Calculated properties

Calculations on PbMg6O8 (space group Fm-3m) with DFT (r2SCAN) (remark: doubtful) yield a directional harmonic mean hole mass ⟨1/m_h*⟩⁻¹ of 1.470 m_e.
Calculations on Hf2PbSrO6 (space group P4/mmm) with DFT (PBEsol) (remark: doubtful) yield a directional harmonic mean hole mass ⟨1/m_h*⟩⁻¹ of 1.502 m_e.
With rVV10, we obtain for C6H10N2O4 (space group Ibam) a directional harmonic mean hole mass ⟨1/m_h*⟩⁻¹ of 3.829 m_e.
With r²SCAN+D3(BJ)-ATM, we obtain for C6H5I2N (space group P212121) (+2% biaxial strain in the (010) plane) a directional harmonic mean hole mass ⟨1/m_h*⟩⁻¹ of 3.732 m_e, an energy difference ΔE with respect to the unstrained lattice of 0.239 meV per atom and a mean in-plane normal stress in the tension-positive convention of 0.149 GPa.